Calculated properties

Q: What does HSE06+D3 give for BSe in R-3m, no. 166?
A: The volume per atom is 15 Å3/atom.

Q: What does r²SCAN+rVV10 give for Ba6P2S3 in P-3m1, no. 164?
A: The volume per atom is 34 Å3/atom.

Task: estimate the PBEsol result for Li3Bi3Te2O12 in Ia-3d, no. 230.
Answer: net magnetic moment μ 0.0 μ_B/atom

Q: What does r²SCANh give for AgBi12In19O48 in P-1, no. 2?
A: The ΔEf is -1.5 eV/atom.

Q: What does r²SCAN+rVV10 give for the (110) surface plane of SiSe2 in I-42d, no. 122?
A: The E_surf is 0.7 J/m2.

Task: estimate the r²SCAN+rVV10 result for MgAl2S4 in R-3m, no. 166.
Answer: bulk modulus K 43 GPa

Task: estimate the r2SCAN result for Ta2B2Bi in Pmmn, no. 59.
Answer: shear modulus G 42 GPa and elastic modulus (E) 106 GPa

Q: What does RPA, on RPBE's structures give for the (001) surface plane of MgRuSi in P4/nmm, no. 129 (sites: 2)?
A: The ΔE_H* (RPA) is -0.38 eV, the adsorption energy of CO in the random phase approximation is -0.48 eV and the atomic hydrogen adsorption energy minus CO adsorption energy within the random-phase approximation (RPA) is 0.11 eV.

Q: What does r²SCAN+rVV10 give for GeTeSe in I2_12_12_1, no. 24?
A: The density ρ is 5.03 g/cm3, the signed distance to the hull of all other phases (positive above) is 21 meV atom⁻¹ and the crystal binding energy relative to isolated atoms is 3.24 eV/atom.
In the lab, GeTeSe (α) shows a density of 5.6 g/cm³.

Task: estimate the r²SCAN+U result for NiHf(BO3)2 in R-3, no. 148.
Answer: bulk modulus K 174 GPa

Task: estimate the r2SCAN result for In12Ga11Si2P23 in Pm, no. 6.
Answer: shear modulus G 43 GPa and elastic modulus (E) 108 GPa

Q: What does r2SCAN give for Sc2GaAs in Cmcm, no. 63?
A: The bulk modulus K is 84 GPa.

Task: estimate the r2SCAN result for ordered Ba0.5Sr4.5Be2TiN6 in P2_1/m, no. 11.
Answer: bulk modulus K 88 GPa

Task: estimate the r²SCAN+U+rVV10 result for CuGeO3 in P-62m, no. 189.
Answer: net magnetic moment μ 0.0 μ_B/atom

Task: estimate the r2SCAN result for Ta48AuGe15 in P1, no. 1.
Answer: volume per atom 17 Å3/atom

Q: What does HSE06 give for Ge4Se7F2 in C222_1, no. 20?
A: The calculated direct gap Eg^dir is 2.65 eV.

Q: What does r2SCAN give for Sr2TaN3 in C2/c, no. 15?
A: The net magnetic moment μ is 0.0 μ_B/atom.

Q: What does r2SCAN give for AlGe8 in C2/m, no. 12?
A: The volume per atom is 23 Å3/atom.

Q: What does r2SCAN give for the (112) surface plane of ScTaC2 in Pnma, no. 62?
A: The E_ads(H) from r2SCAN is -1.04 eV, the E_ads(Cl) from r2SCAN is -2.75 eV and the difference in adsorption energies (H minus Cl) at the r²SCAN level is 1.71 eV.

Task: estimate the r2SCAN result for Nd2MoTe4O14 in P-1, no. 2.
Answer: bulk modulus K 42 GPa

Task: estimate the r²SCAN+rVV10 result for CaZr2N3 in Immm.
Answer: density ρ 5.82 g/cm3, signed distance to the hull of all other phases (positive above) 33 meV atom⁻¹, crystal binding energy relative to isolated atoms 6.63 eV/atom and DOS at EF 0.21 per eV per atom

Q: What does r2SCAN give for the (10-11) surface plane of Zr2IrAl3 in R-3m, no. 166?
A: The E_surf is 1.9 J/m2.

Task: estimate the r²SCAN+U result for Ga5Cr3O12 in P21/m.
Answer: volume per atom 11 Å3/atom

Q: What does r2SCAN give for the (10-11) surface plane of Os3B4 in P6_3/mmc, no. 194?
A: The E_surf is 3.1 J/m2.